Compound & System & Functional & Principal component of A(¹⁴N) with the smallest absolute value [MHz] & ¹⁴N HFC principal value Aii (second largest in magnitude) [MHz] & Principal ¹⁴N hyperfine coupling constant of largest magnitude [MHz] & Core-polarization correction to the ¹⁴N Fermi-contact hyperfine coupling [MHz] \\
\hline
hexagonal boron nitride & Al_B–Si_B center, at the measured lattice, charge 0, spin 1/2, about C1 symmetry, nucleus: N with 2 B at 1.42 to 1.44 Å and 1 Si at 1.70 Å, 1.7 Å from the atom with the most spin & HSE & 17.8 & 18.1 & 26.2 & -2.19 \\